Computed values

an O vacancy with added N near the interface of amorphous Al2O3 on amorphous InGaZn4O7, 0.1 Å into the amorphous Al2O3 from interface 1 | HSE (remark: one site in one model; a metastable level; this method missed its lab check) | transition level above valence band of amorphous InGaZn4O7 (0/-1) 1.39 eV
near-interface oxygen vacancy in a-HfO2/a-InGaZn4O7, 0.6 Å from interface 1 in a-InGaZn4O7, coordinated by 1 Ga, 1 Hf and 1 Zn | HSE (remark: one site in one model; one charge is only metastable; the glass itself may hold the carrier; not converged with the cell's size; this method missed its lab check) | transition level above valence band of amorphous InGaZn4O7 (+1/0) 2.52 eV | transition level below conduction band of amorphous InGaZn4O7 (+1/0) -0.05 eV | transition level above valence band of amorphous HfO2 (+1/0) 2.23 eV | transition level below conduction band of amorphous HfO2 (+1/0) 3.33 eV